Computed values

triclinic Li6Nb2O6P [P1], middle pair by r²SCAN -> a 6.174 Å, b-axis lattice constant 6.799 Å, c-axis lattice parameter 8.880 Å, shortest P–P distance 3.633 Å